BeSe(110) (F4̄3m)/La₂O₃(011̄1) (P3̄m1) interface
functional: r²SCAN+rVV10
work of separation: 0.809 J/m²
shortest distance across: 1.49 Å
interface dipole: 1.60 eV

a-ZrO₂ covered by Hf₃Si
functional: r2SCAN meta-GGA
remark: a learned potential made the glass; this method failed a lab check: effective work function on HfO₂
effective work function: 3.70 eV

Co₂MnGa(100) (Fm3̄m)/Ba₂ZnN₂(001) (I4/mmm) interface
functional: r²SCAN+rVV10
remark: this method failed a lab check: work of separation
work of separation: 0.904 J/m²

Mo0.5W0.5S2 on WSe2
functional: r²SCAN+rVV10 with HSE06 band edges
electron barrier from the lower sheet into the upper: -0.481 eV

AlAs–Ga₀.₉₃₇₅In₀.₀₆₂₅As heterointerface, strained to GaAs (001)
functional: HSE06 + spin-orbit coupling
electron barrier from the first layer into the second: -0.168 eV
hole barrier from the first layer into the second: -0.612 eV
calculated first layer's gap: 1.97 eV
calculated second layer's gap: 1.19 eV

hexagonal Y₄AlN₃ (No. 194)
functional: r2SCAN meta-GGA
volume: 17.5 Å³ per atom

AlSb(111)A (F4̄3m)/Mg₄Nb₂O₉(0001) (P3̄c1) interface, fit 2
functional: r²SCAN+rVV10 with HSE06 band edges
valence offset (film less substrate): 4.47 eV
conduction offset (film less substrate): 0.775 eV

MgI₂(0001) (P3̄m1)/PbS(111) (Fm3̄m) interface
functional: r²SCAN+rVV10
work of separation: 0.194 J/m²
shortest distance across: 3.90 Å
interface dipole: -0.234 eV

CaGeN₂(001) (I4̄2d) contacted by ZrGe₂(010) (Cmcm)
functional: r²SCAN+rVV10 with HSE06 band edges
remark: this method failed a lab check: a barrier's change between two metals on one substrate
electron barrier: 1.78 eV
hole barrier: 2.23 eV

BeO(112̄0) (P6₃mc)/ScPtSb(110) (F4̄3m) interface
functional: r²SCAN+rVV10
work of separation: 0.535 J/m²
shortest distance across: 2.41 Å
interface dipole: -0.595 eV

(010) orthorhombic Rb₂SiAs₂ surface (No. 72)
functional: r2SCAN meta-GGA
ionization potential: 2.30 eV

TaAs(103) (I4₁md)/Cu₂SiSe₃(010) (Cc) interface
functional: r²SCAN+rVV10
shortest distance across: 2.32 Å
interface dipole: -0.130 eV

TiSi(210) (Pnma)/Si₂N₂O(110) (Cmc2₁) interface
functional: r²SCAN+rVV10
shortest distance across: 1.98 Å
interface dipole: -0.461 eV

HfSe₃(001) (P2₁/m)/GaN(112̄0) (P6₃mc) interface
functional: r²SCAN+rVV10 with HSE06 band edges
valence offset (film less substrate): 0.452 eV
conduction offset (film less substrate): -1.92 eV

I4/mcm BaTe2(101) on I-42m Cu2HgGeS4(001)
functional: r²SCAN+rVV10 with HSE06 band edges
valence offset (film less substrate): 0.567 eV
conduction offset (film less substrate): 0.563 eV

Hf₂Si(001) (I4/mcm)/V₃S(100) (I4̄2m) interface, fit 3
functional: r²SCAN+rVV10
work of separation: 3.82 J/m²
shortest distance across: 2.44 Å
contact potential: 0.767 eV